formula & space group & system & method & remark & result \\
\hline
ZrSiC2 & P3m1 & - & PET-OMat-S (machine-learned potential) & without LO-TO splitting & maximum zone-center phonon frequency (no LO-TO splitting) 793 cm⁻¹ \\
SnGe3O8 & Immm & +1.2% uniaxial strain along [010] & HSE06@PBE & - & calculated band gap 2.93 eV \\
DyCo2SnGe & I4mm & - & PET-OMat-S (machine-learned potential) & - & enthalpy of formation -0.42 eV/atom \\
W2S3Se & P-3m1 & - & HSE06@PBE & - & calculated band gap 1.12 eV \\
rock-salt TiN & Fm-3m & -0.75% uniaxial strain along [110] & GFN1-xTB (tight binding) & - & frequency of the lowest Γ-point optical mode (negative values denote imaginary frequencies) 283.0 cm⁻¹ \\
Sc2MgHfO6 & R-3 & at 3 GPa & PBEsol & - & lattice parameter a 5.289 Å; c-axis lattice parameter 14.55 Å; crystallographic density D_x 5.491 g/cm³; average nearest-neighbor distance 2.026 Å; mean bond length between the Mg site and its 6 nearest neighbours 2.095 Å \\
ScNbB4 & P6/mmm & - & LAK & - & mean atomic volume 9.7 Å^3/atom \\
MoSTe & R3m & -3% biaxial strain in the (0001) plane & PET-OMAD-S+D3(BJ) (machine-learned potential) & - & ΔE vs. the undeformed cell 28.46 meV/atom; average in-plane stress (tensile positive) -7.875 GPa \\
AgCuIn2Se2S2 & P-4 & - & PBE+D3 & - & calculated band gap 0.00 eV \\
LiAlS2 & Pmmm & - & PET-OMAD-S (machine-learned potential) & - & mean atomic volume 20.8 Å^3/atom \\
Ta3NbC2 & P2_1/m & - & MACE-MPA-0 (machine-learned potential) & - & bulk modulus K 283 GPa \\
LaScSi2O7 & C2 & - & PBE & - & electron effective mass m* 2.47 m₀ \\
MgZn2O3 & Cm & +1% biaxial strain in the (010) plane & PBE & - & hole eff. mass (directional harmonic avg.) 0.668 m₀; ΔE vs. the undeformed cell 1.237 meV/atom; average in-plane stress (tensile positive) 1.792 GPa \\
SrCa2CO & P3m1 & - & PBEsol & - & D(E) averaged from about 0.2 eV below to about 0.2 eV above E_F 0.925 states/eV per atom \\
GaIn3O6 & R3 & - & SevenNet-l3i5 (machine-learned potential) & - & enthalpy of formation -1.61 eV/atom \\
VSSe & - & 2D sheet & PBEsol & - & largest local magnetic moment (spin contribution) 0.639 Bohr magnetons \\